Simulation summary

Compound & Space group & System & Method & Defect formation energy for a midgap Fermi level, minimized over the allowed atomic chemical potentials [eV] & Formation energy of the interstitial with the Fermi level at midgap, referenced to the pure element [eV] \\
\hline
Hg$_2$CdTe$_2$Se & Cmc2$_1$ & $\mathrm{S_{i}}$ & the study of a defect (r2SCAN+rVV10, against HSE06's band edges) & 1.34 & 1.04 \\